Simulation summary

GaN(10-10), with one OH on each top Ga and one H on each top N, after adsorbing 4.1 HF per nm², reaction HF(g) → HF(surface, split or whole), 0.99 nm² cell
functional: RPBE//r²SCAN+rVV10
remark: not checked against measurements; a rebuilt layer, which a real surface needn't reach
mean reaction energy (from zero up to this coverage): -0.82 eV
mean reaction energy (from 2.0 per nm² up to this coverage): -0.98 eV

I-covered Ru(101̄0) at a coverage of 4.4 I atoms/nm², starting from the clean surface, reaction I(g) → I(surface), 0.92 nm² supercell
functional: RPBE//r²SCAN+rVV10
remark: r2SCAN+rVV10 missed its lab check; r2SCAN+rVV10's magnetism here may be an artefact
mean reaction energy (from zero up to this coverage): -2.90 eV

S-covered Au(100) at a coverage of 5.9 S atoms/nm², starting from the clean surface, reaction 1/2 S2(g) → S(surface), 1.34 nm² supercell
functional: rev-vdW-DF2//r²SCAN+rVV10
remark: r2SCAN+rVV10 missed its lab check; a rebuilt layer, which a real surface needn't reach
mean reaction energy (from zero up to this coverage): -1.18 eV
mean reaction energy (from 3.0 per nm² up to this coverage): -0.98 eV

F-covered Ag(111) at a coverage of 10.4 F atoms/nm², starting from the clean surface, reaction F(g) → F(surface), 0.86 nm² supercell
functional: rev-vdW-DF2//r²SCAN+rVV10
remark: r2SCAN+rVV10 missed its lab check; a rebuilt layer, which a real surface needn't reach
mean reaction energy (from zero up to this coverage): -3.45 eV